Calculated properties

When B6RuSc2 (Pbam) is calculated with r2SCAN meta-GGA, the mean Bader charge (Sc) is 1.67 e, the mean Bader charge (Ru) is -0.03 e and the mean Bader charge (B) is -0.55 e.
We ran r2SCAN meta-GGA on Ca4F12K3 (Im-3) and found that its field gradient Vzz (K) is -2.17 ×10²¹ V/m², its field gradient's asymmetry (K) is 0.85, its quadrupole coupling size (K) is 3.17 MHz, its highest NQR line (K) is 1.77 MHz, its field gradient Vzz (Ca) is 2.12 ×10²¹ V/m² and its field gradient's asymmetry (Ca) is 0.00.
We ran r2SCAN+rVV10 on Br2F4KV (C2/m) and found that its electron density of states mass is 15 m_e, its effective density of conduction states at 300 K is 1.4e+21 per cm³, its distance to the next conduction band is 0.01 eV, its hole mass is 4.0 m_e, its hole density of states mass is 8.5 m_e and its effective density of valence states at 300 K is 6.3e+20 per cm³.
We ran r2SCAN meta-GGA on Ge3PtSc4 (Pmm2) and found that its electrons per atom (filled shells, Sc 3d) is 1.8, its band centre from the Fermi level (filled shells, Sc 3d) is -1.98 eV, its electrons per atom (filled shells, Pt 5d) is 9.0, its band centre from the Fermi level (filled shells, Pt 5d) is -3.76 eV, its electrons per atom (filled shells, Ge 4s) is 1.4 and its band centre from the Fermi level (filled shells, Ge 4s) is -8.89 eV.